Computed values

Formula, Symmetry, Theory, Result
Cu₂NiSn, Amm2, DFT-PBEsol, cell parameter a 4.251 Å; unit-cell edge length b 5.433 Å; c-axis lattice parameter 9.212 Å; ρ_calc 9.505 g cm⁻³; mean NN distance 2.565 Å; distance from copper to the closest atom in its first coordination shell 2.510 Å
Co₃PdMn₂, P3m1, DFT-PBEsol, atomic volume 11.2 Å³/atom